At the HSE06+D3 level, a two-dimensional (2D) nanosheet of AlSCl (P3m1, #156) (1-layer) shows a calculated minimum vertical band gap of 5.108 eV. At the HISS level, Bi substituting for S (site 2 of 3) in GeS2 (Fdd2) (1 in 24) (remark: doubtful) shows a calculated largest eigenvalue gap in the neighborhood of the Fermi level of 1.661 eV. Experiment gives undoped GeS2 (amorphous) an optical gap of 3.2 eV (298 K, approximate).